Computed values

HISS run on substitutional N on the O site in amorphous In-Zn-O (In:Zn = 1:1), O site, original bond lengths Zn–O 1.95 Å, In–O 2.07 Å, Zn–O 2.08 Å, In–O 2.14 Å (remark: a learned potential made the glass; not checked against measurements, and a related check on crystals missed; a single hole may be bound too weakly; one site in one model) finished: (0/+) level's depth below the conduction band minimum = 1.74 eV, (−/0) level's depth below the conduction band minimum = 1.30 eV, (0/+) level relative to the valence band maximum = 1.09 eV, (−/0) level relative to the valence band maximum = 1.53 eV
DD-PBE0 run on an O vacancy in amorphous In-Ga-Zn oxide (In:Ga:Zn = 3:2:1), 174-atom sample no. 1 (remark: a learned potential made the glass; not checked against measurements) finished: energy separation E_C − E_T for the +2/0 transition between the lowest-energy sites of the two charge states = 0.21 eV
HISS run on N on O's site in amorphous In-Ga-Zn oxide (In:Ga:Zn = 1:1:2), at an O site originally bonded to Ga at 1.90 Å, Zn at 2.08 Å, In at 2.09 Å, Zn at 2.25 Å (remark: a learned potential made the glass; not checked against measurements, and a related check on crystals missed; a single hole may be bound too weakly; one site in one model) finished: (0/+) level's depth below the conduction band minimum = 1.86 eV, (−/0) level's depth below the conduction band minimum = 1.98 eV, (0/+) level relative to the valence band maximum = 1.50 eV, (−/0) level relative to the valence band maximum = 1.39 eV
DFT (r2SCAN) run on N on O's site in amorphous Ga-Zn oxide (Ga:Zn = 1:5), at an O site originally bonded to Ga at 1.81 Å, Zn at 1.86 Å, Zn at 1.92 Å (remark: a learned potential made the glass; not checked against measurements, and a related check on crystals missed; the RPA puts such levels lower in energy; one site in one model; includes a lasting rearrangement of the glass) finished: (−/+) level's depth below the conduction band minimum = 0.25 eV
hybrid DFT (HSE06) run on O-vacancy defect in amorphous InGaZnO₄, averaged over 7 sites with 2 Ga and 1 Zn around the O site (remark: a learned potential made the glass; not checked against measurements; the RPA puts such levels lower in energy; some of its traps are shallow in r2SCAN, and may ionise in a larger cell) finished: (0/2+) level's depth below the conduction band minimum = -0.33 eV, (+2/0) charge transition level below the conduction band minimum, after any downhill hop in each charge state = -0.29 eV
HSE06 (relaxed in HSE06) run on interstitial O in amorphous Ga-Zn oxide (Ga:Zn = 2:1), at a site where it rests at charge 0 as a peroxide ion, with O bonded to Ga at 2.06 Å, Ga at 2.22 Å, and O bonded to Ga at 1.95 Å, Ga at 2.08 Å (remark: a learned potential made the glass; not checked against measurements, and a related check on crystals missed; the RPA puts such levels lower in energy; one site in one model) finished: (2−/0) level's depth below the conduction band minimum = 1.43 eV
DFT (r2SCAN) run on interstitial H in amorphous In-Ga-Zn oxide (In:Ga:Zn = 1:4:1), 174-atom sample no. 5 (remark: a learned potential made the glass; not checked against measurements; the RPA puts such levels lower in energy; the trap may ionise in a larger cell) finished: energy separation E_C − E_T for the +1/-1 transition between the lowest-energy sites of the two charge states = -0.71 eV
HISS run on O-site N dopant in amorphous InGaZnO (In/Ga/Zn = 4/1/1), in place of an O atom that had three In nearest neighbors at 2.08, 2.12 and 2.13 Å (remark: a learned potential made the glass; not checked against measurements, and a related check on crystals missed; a single hole may be bound too weakly; one site in one model) finished: (0/+) level's depth below the conduction band minimum = 1.30 eV, (−/0) level's depth below the conduction band minimum = -0.39 eV, (0/+) level relative to the valence band maximum = 1.70 eV, (−/0) level relative to the valence band maximum = 3.39 eV
DFT (r2SCAN) run on +2 charge state of the peroxide created when holes self-trap in amorphous 3:1:2 In-Ga-Zn oxide, within a few angstroms of a valence-band-edge oxygen atom, originally with zinc neighbors at 1.93, 1.95 and 2.12 Å and one indium at 2.22 Å (remark: a learned potential made the glass; not checked against measurements, and a related check on crystals missed; one site in one model; the holes would rather be in the valence band) finished: (0/2+) level's depth below the conduction band minimum = 1.22 eV, (0/2+) level relative to the valence band maximum = -0.11 eV
HSE06 (relaxed in HSE06) run on substitutional Cl on the O site in amorphous In-Ga-O (In:Ga = 1:1), on O site, pre-defect bond distances to Ga/In/In = 1.83/2.11/2.16 Å (remark: a learned potential made the glass; not checked against measurements; one site in one model) finished: (−/+) level's depth below the conduction band minimum = -0.88 eV
HSE06 (relaxed in HSE06) run on interstitial O in amorphous In-Ga-Zn oxide (In:Ga:Zn = 2:3:1), at a site where it rests at charge 0 as a peroxide ion, with O bonded to In at 2.13 Å, In at 2.19 Å, and O bonded to Ga at 2.00 Å, Zn at 2.01 Å (remark: a learned potential made the glass; not checked against measurements, and a related check on crystals missed; the RPA puts such levels lower in energy; one site in one model) finished: (2−/0) level's depth below the conduction band minimum = 0.86 eV
HISS run on H at an interstitial site in amorphous In-Ga-Zn oxide (In:Ga:Zn = 2:1:2 at. ratio), number of atoms: 161, sample index: 1 (remark: a learned potential made the glass; not checked against measurements) finished: position of the (+1/-1) defect level below the bottom of the conduction band (energetically most favourable site for each charge, hydride centres only at -1) = -0.77 eV, energy separation E_C − E_T for the +1/-1 transition between the lowest-energy sites of the two charge states = -0.51 eV